First-principles data

DFT (r2SCAN) gives the (111) facet of body-centered cubic Ta (7.6 Å thick) (remark: doubtful: it includes the strain energy of another functional's geometry) a surface energy of 2.99 J/m^2. Experimentally, Ta (Im-3m) has a mean surface energy of 2.5 J/m² (solid at melting point). DFT (PBE) gives the (10-10) facet of gamma-PtBi2 (11.6 Å thick) a surface energy of 0.63 J/m^2.